r²SCAN run on MgTiNb [Cmme] finished: density of states at the Fermi energy = 0.88 per eV per atom
r²SCAN+rVV10 run on SbAsO4 [P2_1/m] finished: electron mass parallel to the b-axis = 0.58 m_0, effective electron mass at 18° to the c direction = 1.1 m_0, effective mass of electrons at an angle of 18° to the normal of the (100) plane = 1.9 m_0
r²SCAN run on Zr3Mn7Fe2 [R-3m] finished: magnetic moment = 0.80 Bohr magnetons per atom
r²SCAN+rVV10 run on Tl2Cu2GeTe4 [Fmm2] finished: density of states at the Fermi energy = 0.018 per eV per atom